{"compound": "SbTe2", "space_group": "P-3m1", "method": "r2SCAN+rVV10", "current spin polarization (I_maj − I_min)/(I_maj + I_min) [%]": 0.0, "RMS Fermi velocity vF,rms [10⁵ m/s]": 6.53, "ħω_p (minimum over directions) [eV]": 4.98, "resistivity × mean free path (ρλ) [10⁻¹⁶ Ω m²]": 14.2, "ρ0λ along the optimal transport axis [10⁻¹⁶ Ω m²]": 12.9, "resistivity × electron MFP, worst axis [10⁻¹⁶ Ω m²]": 14.9}
{"compound": "antiperovskite Sc3InC", "space_group": "Pm-3m", "method": "r2SCAN", "current spin polarization (I_maj − I_min)/(I_maj + I_min) [%]": 0.0}